First-principles data

RPA@r2SCAN predicts that KSnH in P21/m (remark: doubtful: it includes the strain energy of another functional's geometry) has a formation energy of -0.23 eV/atom.
optB88-vdW predicts that TiNb2Ru4Al in R-3m (remark: doubtful: it includes the strain energy of another functional's geometry) has a formation energy of -0.55 eV/atom.
rMS-RPBEl gives uranium diantimonide in P4/nmm (remark: doubtful: it includes the strain energy of another functional's geometry) a formation energy of -0.17 eV/atom. Measurements on USb2 (P4/nmm) find a formation enthalpy of -173.6 kJ/mol (298.15 K, direct reaction calorimetry).
r²SCAN gives RhNiSi3Ge in P2/m a formation energy of -0.34 eV/atom.